DFT results

With v2-sregTM, we obtain for MnNiPt6 [I4/mmm, no. 139] a density of states within about 0.2 eV of the Fermi level of 1.031 states/eV per atom, a spin polarisation near the Fermi level of 19.71 % and a largest spin moment on one atom of 3.617 μB. With SCAN, we obtain for Ti4RuAu [P4/mmm] a density of states within about 0.2 eV of the Fermi level of 0.532 states/eV per atom.